compound & system & functional & remark & result \\
\hline
monoclinic HfO$_2$ & Li at an interstitial site paired with an Al atom occupying a Hf lattice site, charge +1, spin 1/2, about C1 symmetry, nucleus: O with 3 Hf at 2.09 to 2.17 Å and 1 O at 2.17 Å, 2.17 Å from the atom with the most spin & r2SCAN on HSE06 geometries & in a test radical the isotropic part was over 25% off the all-electron value & isotropic ¹⁷O hyperfine coupling a -89.9 MHz; axial ¹⁷O hyperfine coupling b (A∥ = a + 2b) -71.6 MHz \\
theta-Al$_2$O$_3$ & N atom occupying an O lattice site paired with a Mg atom occupying an Al lattice site, charge +1, spin 1/2, on the O site with 3 Al at a mean 1.83 Å and the Al site with 6 O at a mean 1.93 Å, about C1 symmetry, nucleus: O with 3 Al at 1.78 to 2.02 Å and 1 Mg at 2.02 Å, 3.08 Å from the atom with the most spin & HSE & - & isotropic ¹⁷O hyperfine coupling a -2.81 MHz; axial ¹⁷O hyperfine coupling b (A∥ = a + 2b) -1.91 MHz; quadrupole coupling eQVzz/h of ¹⁷O 2.43 MHz; field-gradient asymmetry η 0.55; net spin on the atom (in its Voronoi cell) 0.010 electrons; net p spin on the atom (in its PAW sphere) 0.008 electrons \\